DFT results

| Crystal | Case | Functional | Remark | Shortest nonbonded distance from adsorbate O to surface H [Å] |
|---|---|---|---|---|
| Mo(CO)6 adsorbed on β-Si3N4(0001) with 6.0 OH and 6.0 NH per nm² | coverage 0.67 per nm², intact | r²SCAN+rVV10 | the surface is metastable, as it has a lower form | 2.43 |
| atomic O adsorbed on diamond(111), with one H on each top C atom | coverage 1.14 per nm² | r²SCAN+rVV10 | the gap nearly closes, so it's sensitive to the cell and method; at best metastable, as a reacted form is lower in r2SCAN+rVV10 | 2.06 |